First-principles data

Within DFT (PBE), In on the Si site in GeSi2N4 (I-42d, tetragonal) (12.5% In-doped) is found to have a net spin moment of the cell of 0.999 μB and a largest spin moment on one atom of 0.126 μB. Within DFT (r2SCAN), a neutral Si monovacancy in zircon-type HfSiO4 (cell size N_atoms = 36) is found to have a net spin moment of the cell of 4 μB and a largest spin moment on one atom of 0.830 μB. Within HSE03, As on the C site in 3C-SiC (F-43m, cubic) (on 1 of 27 sublattice sites) (remark: doubtful) is found to have a net spin moment of the cell of 0.250 μB and a largest spin moment on one atom of 0.005 μB. Within PBE+U, Cl on the O site (3-fold site) in manganite (HMnO2) (on 1 of 16 sublattice sites) is found to have a net spin moment of the cell of 1 μB and a largest spin moment on one atom of 4.537 μB. Within DFT (r2SCAN), Cu on the Zn site in MgZnSn2O6 (R3, rhombohedral) (on 1 of 4 sublattice sites) is found to have a net spin moment of the cell of 1 μB and a largest spin moment on one atom of 0.683 μB. Within DFT (PBE), Sb on the Zn site in wurtzite ZnSe (P6_3mc, hexagonal) (on 1 of 18 sublattice sites) (remark: doubtful) is found to have a net spin moment of the cell of 0.381 μB and a largest spin moment on one atom of 0.089 μB. A neutral In monovacancy (site 1 of 2) in In2GaAlN4 (P3m1, trigonal) (cell size N_atoms = 32) was studied in DFT (LDA), where its net spin moment of the cell equals 2.908 μB and its largest spin moment on one atom equals 0.249 μB. Mg on the Al site in Bi2FeAlO6 (R3, rhombohedral) (on 1 of 4 sublattice sites) was studied in DFT (PBEsol), where its net spin moment of the cell equals 19 μB and its largest spin moment on one atom equals 3.941 μB. A neutral Ga monovacancy (next to 4 As) in Ga2AlAs2Sb (Imm2, orthorhombic) (cell size N_atoms = 30) was studied in DFT (PBE) (remark: doubtful: the moment doesn't fit the electron count, so bands are partly filled on this k-mesh), where its net spin moment of the cell equals 0.749 μB and its largest spin moment on one atom equals 0.036 μB. Within DFT (PBE), a neutral In monovacancy in InGa2AlO6 (R3, rhombohedral) (cell size N_atoms = 40) is found to have a net spin moment of the cell of 2.998 μB and a largest spin moment on one atom of 0.426 μB. Within DFT (PBE), a neutral Si monovacancy (site 2 of 4) in ordered Sn0.2Si0.8C (P3m1, trigonal) (cell size N_atoms = 30) (remark: doubtful: the moment doesn't fit the electron count, so bands are partly filled on this k-mesh) is found to have a net spin moment of the cell of 1.604 μB and a largest spin moment on one atom of 0.291 μB. Within DFT (r2SCAN), Te on the I site in AgO4I (I-42m, tetragonal) (doped with 25% tellurium, biaxially strained by -1% in the ordered crystal's own (001) plane) (remark: doubtful) is found to have a net spin moment of the cell of 1 μB and a largest spin moment on one atom of 0.198 μB. A neutral Ga-on-Se antisite (site 1 of 2) in gamma-GaSe (R3m) (28-atom cell) was studied in PBE+D3(BJ), where its net spin moment of the cell equals 1 μB and its largest spin moment on one atom equals 0.111 μB. Within revPBE, N on the O site (site 2 of 6) in ordered Sn0.5Si0.5O2 (P2, monoclinic) (4.17% N-doped) is found to have a net spin moment of the cell of 1 μB and a largest spin moment on one atom of 0.285 μB. B on the Si site (site 2 of 2) in ordered Ge0.25Si0.75O2 (P-4, tetragonal) (on 1 of 6 sublattice sites) was studied in DFT (PBEsol), where its net spin moment of the cell equals 1 μB and its largest spin moment on one atom equals 0.176 μB. Cr on the Co site in CoNiF4 (Cmmm, orthorhombic) (on 1 of 4 sublattice sites) was studied in DFT (PBE), where its net spin moment of the cell equals 4.571 μB. In on the Sn site in HfSnS4 (P-3m1, trigonal) (on 1 of 4 sublattice sites) was studied in r2SCAN+D3(BJ) (remark: doubtful: the moment doesn't fit the electron count, so bands are partly filled on this k-mesh), where its net spin moment of the cell equals 0.708 μB and its largest spin moment on one atom equals 0.088 μB. N on the O site (next to 1 Ge and 2 Hf) in HfGeO4 (Cmmm, orthorhombic) (12.5% N-doped) was studied in RPBE, where its net spin moment of the cell equals 1 μB and its largest spin moment on one atom equals 0.274 μB. Within DFT (PBEsol), Hf on the In site (next to 3 As and 1 P) in InGaPAs (Cm, monoclinic) (12.5% Hf-doped) (remark: doubtful: the moment doesn't fit the electron count, so bands are partly filled on this k-mesh) is found to have a net spin moment of the cell of 0.778 μB and a largest spin moment on one atom of 0.198 μB. Within AM05, Mn on the Mo site in W2MoSi6 (C222, orthorhombic) (on 1 of 4 sublattice sites) is found to have a net spin moment of the cell of 0.999 μB and a largest spin moment on one atom of 1.069 μB. Within PBE+rVV10L, Bi on the Te site in Ga4TeSeS2 (P3m1, trigonal) (on 1 of 4 sublattice sites) (remark: doubtful: the moment doesn't fit the electron count, so bands are partly filled on this k-mesh) is found to have a net spin moment of the cell of 0.554 μB and a largest spin moment on one atom of 0.138 μB. Sn on the Bi site (site 3 of 5) in Bi5SbSe6 (P3m1, trigonal) (on 1 of 15 sublattice sites) was studied in PBE+D3(BJ) (remark: doubtful), where its net spin moment of the cell equals 0.483 μB and its largest spin moment on one atom equals 0.033 μB. A neutral vanadium monovacancy in LiMgVO4 (Cmcm, orthorhombic) (cell size N_atoms = 28) was studied in PBEsol+U (remark: doubtful), where its net spin moment of the cell equals 5 μB. Within DFT (LDA), I on the Se site (site 1 of 3) in ordered GaSe0.75S0.25 (P3m1, trigonal) (8.33% I-doped) (remark: doubtful) is found to have a net spin moment of the cell of 0.000 μB and a largest spin moment on one atom of 0.000 μB.